Simulation summary

When an aluminum atom occupying a silicon lattice site complexed with oxygen at an interstitial site (Al_Si–Oᵢ) in β-Si₃N₄ (P6₃/m, No. 176) (charge +1, spin 1, about C1 symmetry, nucleus: Si with 4 N at 1.72 to 1.74 Å, 3.49 Å from the atom with the most spin) is calculated with HSE06 (remark: the isotropic part lacks core polarization), the isotropic HFCC of ²⁹Si is 10.7 MHz and the ²⁹Si anisotropic hyperfine parameter b (with A∥ = a + 2b) is 0.20 MHz.

When tricarbonyl(trimethylenemethane)ruthenium adsorbed on a full inhibitor layer of butanethiol (bound by BuSH + OH* → C4H9S* + H2O; 3.3 per nm²) on amorphous HfO₂ with 6.7 OH/nm² (1.19 nm² periodic slab model) is calculated with transition-state theory on HSE06-D3(BJ)//r2SCAN+rVV10 (remark: not checked against measurements; one patch of a glass that a learned potential made; with estimated vibrations), the Arrhenius Ea for molecular desorption at 250 °C is 0.59 eV, the lg(k_des/s⁻¹), molecular desorption, T = 150 °C is 10.5, the lg(k_des/s⁻¹), molecular desorption, T = 250 °C is 11.9 and the lg(k_des/s⁻¹), molecular desorption, T = 350 °C is 12.8.

When a C atom (in C4H13NSi2; bonded to 3 H and Si; one of 4 alike) of reacted SiMe3(NHSiMe3) (split into C4H13NSi2 (on Ir) and 2 × CH3 (on Ir)) on bare Ir(111) (coverage 0.98 per nm²) is calculated with RPBE ΔSCF on r2SCAN+rVV10 geometries (remark: not checked against measurements; other products may be lower; a charge-transfer final state, so the main line may lie higher), the core-level C 1s binding-energy shift (relative to C bonded to 3 H and Si in gaseous SiMe3(NHSiMe3), after adding the adsorbate-free surface's work function) is -0.15 eV.

When gaseous GaF3(SMe2)⁻ (doublet, in loosely held pieces, anion of: (dimethyl sulfide)trifluorogallium) is calculated with ωB97X-D3(BJ), the Ga Hirshfeld charge is 0.48 e, the least positive Hirshfeld partial charge among the fluorine atoms is -0.39 e, the most positive stockholder (Hirshfeld) charge of any F atom is -0.37 e, the Hirshfeld spin population on the Ga atom is 0.01 and the Hirshfeld spin on each F is 0.00.